First-principles data

Task: estimate the scattering in proportion to the density of states in r2SCAN with spin-orbit coupling result for kesterite Cu2ZnSnSe4 [I-4].
Answer: thermopower of the undoped material at 600 K with DOS-proportional scattering -26 μV K⁻¹, thermoelectric power for 10²⁰ electrons/cm³ at 600 K assuming a relaxation time inversely proportional to the density of states 55 μV K⁻¹ and Seebeck coefficient at 600 K and a hole concentration of 10²⁰ cm⁻³ (scattering rate proportional to the DOS) -163 μV K⁻¹

Q: What does scattering in proportion to the density of states in r2SCAN give for the nickel hafnium sulfide NiHfS2 [P6_3mc, #186] (temperature: 600)?
A: The thermopower of the undoped material at 600 K with DOS-proportional scattering is 605 μV K⁻¹.

Task: estimate the scattering in proportion to the density of states in r2SCAN with spin-orbit coupling result for α-PdCl2 [Pnnm] (temperature: 600).
Answer: thermopower of the undoped material at 600 K with DOS-proportional scattering 554 μV K⁻¹

Q: What does scattering in proportion to the density of states in r2SCAN with spin-orbit coupling give for the barium palladium telluride BaPdTe [P-6m2, #187]?
A: The thermopower of the undoped material at 600 K with DOS-proportional scattering is -8 μV K⁻¹, the thermoelectric power for 10²⁰ electrons/cm³ at 600 K assuming a relaxation time inversely proportional to the density of states is -3 μV K⁻¹ and the Seebeck coefficient at 600 K and a hole concentration of 10²⁰ cm⁻³ (scattering rate proportional to the DOS) is 33 μV K⁻¹.